{"formula": "a free-standing (110) film of 6 cation layers cut from rutile (P42/mnm) TiO2", "case": "2×1 cell, bare, doped with 1 N for O and 1 F for O per 38 Å² cell, dopants in the outermost cation layer", "xc": "r²SCAN+rVV10", "remark": "not checked against measurements", "mean count of cations coordinating N": 3, "mean distance from N to its bonded neighbours [Å]": 1.910, "average Bader effective charge of N [e]": -1.34, "mean count of cations coordinating F": 2, "mean distance from F to its bonded neighbours [Å]": 1.980, "average Bader effective charge of F [e]": -0.71}